Fe₅Na₄O₁₀ (space group P1̄)
functional: r²SCAN+U+rVV10
enthalpy of formation: -1.7 eV per atom

Zr₆CsSe₈ (space group P3̄)
functional: r²SCAN
enthalpy of formation: -1.6 eV per atom

molybdenum trioxide-II (space group P2₁/m)
functional: r²SCAN+rVV10
enthalpy of formation: -2.1 eV per atom
observed: MoO3 (molybdite, Pnma): formation enthalpy = -745.2 kJ/mol (298 K)

Hf₈YCaC₃N₇ (space group P2/m)
functional: r²SCAN
enthalpy of formation: -1.7 eV per atom

Ir₂BaGeSi (space group P4/nmm)
functional: r²SCAN
enthalpy of formation: -0.8 eV per atom

LaMg10Ag2 (space group Fmmm)
functional: r²SCAN
enthalpy of formation: -0.1 eV per atom

Mg7RuMo16O56 (space group P1)
functional: HSE06
enthalpy of formation: -2.1 eV per atom

Y₂Ga₃Al₃B₈O₂₄ (space group P1)
functional: HSE06
enthalpy of formation: -2.7 eV per atom

ZrCuCaLiF₈ (space group I4̄)
functional: HSE06
enthalpy of formation: -3.4 eV per atom

Rb₂TeSe₃ (space group P2₁/c)
functional: r²SCAN+rVV10
enthalpy of formation: -0.8 eV per atom

RuCuO₄ (space group Cmmm)
functional: r²SCAN
enthalpy of formation: -0.9 eV per atom

VSrBa₂O₄N (space group P2₁/c)
functional: r²SCAN
enthalpy of formation: -2.7 eV per atom